Calculated properties

compound; space group; system; method; remark; result
D019 WIr₃; -; -; PBEsol; -; lowest zone-centre optic mode frequency (negative when imaginary) 103.6 cm⁻¹
orthorhombic V₂W₂C₃; Imm2; -; LDA; doubtful: it includes the strain energy of another functional's geometry; formation energy from the elements -0.3 eV/atom
tetragonal TaPtRhZn; I4̄m2; -; PBEsol; -; formation energy from the elements -0.6 eV/atom
monoclinic Li₃AgGe₂O₆; P2₁; -; PBEsol; -; conduction-band effective mass 0.46 m_0
tetragonal ScInN₂; P4mm; -; r2SCAN; -; conduction-band effective mass 0.35 m_0
cubic LaYCuZn; F4̄3m; -; r2SCAN; -; "density of electronic states g(E) within roughly 0.2 eV on either side of the Fermi level 0.743 states/eV per atom; ⟨v_F⟩ 4.070 10⁵ m/s"
orthorhombic Rb₂Li₄PSb; Pmm2; in the unit cell of Cs₂Li₄PSb; r2SCAN; -; calculated direct band gap 0.708 eV
In5Al3Sb8; R3m; -; HSE06; -; calculated band gap 0.8 eV
cubic Mg₃HgS₄; P4̄3m; [001] axis strained uniaxially by -1.5%; HSE06; -; calculated band gap 2.8 eV
trigonal Si₅C; P3m1; (0001) plane strained biaxially by +1.6%; LDA; -; "density of electronic states g(E) within roughly 0.2 eV on either side of the Fermi level 0.118 states/eV per atom; ΔE vs. the undeformed cell 4.681 meV per atom; mean in-plane stress (negative in compression) 2.981 GPa"
monoclinic Cu2GeS3; Cc; -; r2SCAN; -; "minimum first-shell distance around Ge 2.211 Å; maximum distance from Ge to its first-shell neighbors 2.352 Å"
chalcopyrite CuBSe2; I-42d; +1.5% uniaxial strain along [110]; PET-MAD-S 1.6 (machine-learned potential); -; average volume per atom 17 Å³ per atom